Formula, Case, Theory, Vertical rise Δz of Ge at 11.8 fs [Å], Vertical rise Δz of Ge at 23.8 fs [Å], Vertical rise Δz of Ge at 38.8 fs [Å], Vertical rise Δz of Ge at 56.8 fs [Å], Vertical rise Δz of Ge at 79.3 fs [Å], Vertical rise Δz of Ge at 104.8 fs [Å]
"Si0.5Ge0.5(100)-(2×1), with one H on each dimer atom, then modified (H replaced by F: 4.9 per nm²)", "recoil ejection of Ge from the surface, kick along the outward normal to the Ge atom, which has 2 Ge-Si and 1 Ge-Ge bonds to the surface and lies 2.62 Å below the highest atom, 1.22 nm² cell at 0 K, one trajectory after a recoil of 7.486 eV", r²SCAN molecular dynamics, 0.52, 1.00, 1.52, 2.02, 2.52, 3.00